Simulation summary

* α-SiO2(0001) (quartz) with 9.7 geminal Si–OH groups per nm², I atom (bonded to Hf; one of 4 alike) of intact adsorbed HfI4, at a coverage of 0.70/nm²: r2SCAN ΔSCF on r2SCAN+rVV10 geometries (remark: not checked against measurements) core-level I 3d5/2 binding-energy shift (relative to I bonded to Hf in gaseous HfI4) -1.13 eV, initial-state part of the I 3d5/2 shift (relative to I bonded to Hf in gaseous HfI4) -0.47 eV, final-state (screening) part of the I 3d5/2 shift (relative to I bonded to Hf in gaseous HfI4) -0.66 eV